Calculated properties

Within r2SCAN, a Mn_Ga^{×} center in hexagonal GaZnMn4C2 (P-6m2) (32 atoms/cell) (remark: doubtful) is found to have a largest atomic spin magnetic moment of 3.957 μ_B.

hexagonal U3O8 (P-62m) was studied in PBEsol, where its largest atomic spin magnetic moment equals 0.565 μ_B.